rev-vdW-DF2 predicts that orthorhombic TiF2Cl2 in No. 65 (-1% equibiaxial strain in (010)) (remark: doubtful) has a hole mass (harmonic mean over directions) of 1.485 m_e.
LDA gives CuSe in P4/nmm (+1.6% biaxial strain in the (001) plane) a density of states within about 0.2 eV of the Fermi level of 0.670 states/eV per atom, an energy relative to the unstrained cell of 2.565 meV/atom and a mean in-plane stress, positive in tension of 1.473 GPa.
PBE+U predicts that hexagonal rubidium manganese zinc fluoride (Rb3Mn2ZnF9) in No. 194 has a volume of 16 Å³/atom.
PBEsol predicts that hexagonal HgCaOS in No. 186 (+1.6% equibiaxial strain in (0001)) has a lowest optical phonon at the zone centre (negative if imaginary) of 22.62 cm⁻¹.